First-principles data

* IrPt₃ [P4/mmm, #123]: HSE06 (remark: doubtful) average Fermi velocity 4.581 10⁵ m/s
* Nb₂CN [P3m1, #156]: HSE06 (remark: doubtful) average Fermi velocity 4.412 10⁵ m/s
* CaLa2Ru [P4/mmm]: optB88-vdW (remark: doubtful) average Fermi velocity 2.257 10⁵ m/s
* MoPt [P2₁/m, #11]: PBEsol (remark: doubtful) average Fermi velocity 4.108 10⁵ m/s
* Ta₂WRu [Fm-3m, #225]: PBEsol average Fermi velocity 4.232 10⁵ m/s, Voigt–Reuss–Hill shear modulus 128.4 GPa, Hill Young's modulus EH 333.1 GPa, C11 492.4 GPa, C12 164.4 GPa, C44 108.9 GPa
* YRhC2 [Amm2]: r2SCAN (remark: doubtful) average Fermi velocity 3.697 10⁵ m/s
* La₂IrNi [R3m, #160]: optB88-vdW (remark: doubtful) average Fermi velocity 2.422 10⁵ m/s
* W2CuAl [Pmmm]: r2SCAN (remark: doubtful) average Fermi velocity 4.574 10⁵ m/s
* ZnGe [Cmc21]: optB88-vdW average Fermi velocity 8.332 10⁵ m/s
* Mg₂AuIn [Fm-3m, #225]: r2SCAN (remark: doubtful) average Fermi velocity 13.76 10⁵ m/s
* hcp elemental rhodium: LDA (remark: doubtful) average Fermi velocity 4.030 10⁵ m/s
* AuSn₂In [P4/mmm, #123]: HSE06 (remark: doubtful) average Fermi velocity 11.63 10⁵ m/s